HSE06 run on silicon, complex formed by a substitutional boron impurity and interstitial sodium, lowest formation energy configuration for each q finished: change in formation energy at a hydrostatic volume change of -1.5% (charge 0) = -23 meV, change in formation energy at a hydrostatic volume change of +1.5% (charge 0) = 20 meV, change in formation energy at -2% biaxial strain in the (001) plane in the most favourable orientation (charge 0) = -30 meV, change in formation energy at +2% biaxial strain in the (001) plane in the most favourable orientation (charge 0) = 42 meV, change in formation energy at -1% strain under uniaxial stress along [110] in the most favourable orientation (charge 0) = -16 meV, change in formation energy at +1% strain under uniaxial stress along [110] in the most favourable orientation (charge 0) = 1 meV
HSE06 run on alpha-aluminum oxide (R-3c), yttrium dopant on an aluminum site, lowest formation energy configuration for each q (remark: not checked against measurements) finished: change in formation energy at a hydrostatic volume change of -1.5% (charge 0) = 319 meV, change in formation energy at a hydrostatic volume change of +1.5% (charge 0) = -312 meV, change in formation energy at -2% biaxial strain in the (001) plane (charge 0) = 878 meV, change in formation energy at +2% biaxial strain in the (001) plane (charge 0) = -829 meV, change in formation energy at -1% strain under uniaxial stress along [100] in the most favourable orientation (charge 0) = 149 meV, change in formation energy at +1% strain under uniaxial stress along [100] in the most favourable orientation (charge 0) = -150 meV